Simulation summary

* low-density amorphous structure of InGaZnO₄ at 4.75 grams per cubic centimetre, Ga atom (with a share of the trapped electrons; neighbours O at 1.88, 1.89 and 2.04 Å; nearest metal Zn at 2.87 Å; 1.6 Å from the defect) at an O vacancy (charge 0; the missing O was bonded to 1 In, 2 Ga and 1 Zn; nearest metals Ga at 1.6 Å, In at 2.1 Å, Ga at 2.2 Å, Zn at 2.5 Å and Ga at 2.9 Å): r2SCAN meta-GGA (remark: not checked against measurements; a learned potential made the glass; with the core hole its sign may differ) Ga 1s binding energy shift in the initial-state approximation, relative to the Ga mean in the pristine film -0.11 eV, ΔE_B(Ga 1s, initial state) with respect to the same site in the defect-free cell -0.17 eV